According to harmonic transition-state theory on RPBE//rev-vdW-DF2, the reaction Rh(cod)(Cp)* → Rh(cyclo[CCHCHCHCH])(cod)* + H* on Rh(111) precovered with 5.1 H per nm² (1.57 nm² cell, cod: 1,5-cyclooctadiene) (remark: the barrier may be too high, as the path starts above the reactants' lowest state; may be too fast, as any rise to the separated fragments isn't counted; the reactant is unbound in this method, so this means little) has a log10 of the forward rate coefficient in s⁻¹ at 200 °C of 8.2, a log10 of the forward rate coefficient in s⁻¹ at 300 °C of 9.1 and a log10 of the forward rate coefficient in s⁻¹ at 400 °C of 9.7. At the DD-RSH-CAM level, a titanium dopant on a carbon site (Ti_C) in 3C-silicon carbide (remark: a lower state may be missing; this method missed its lab check on levels) shows a zero-phonon line (ZPL) for hole capture at q = +1 of 1.82 eV, a Franck-Condon shift d_FC for capture of a hole by a center of charge +1 of 0.21 eV, an average phonon energy ⟨ħω⟩ for hole trapping at a defect of charge +1 of 83 meV, a S (Huang–Rhys, lower bound) for h⁺ capture at q = +1 of 2.5, a classical energy barrier for hole capture by multiphonon emission at charge +1 of 3.16 eV and a vertical emission energy for radiative hole capture by the +1 state of 1.61 eV.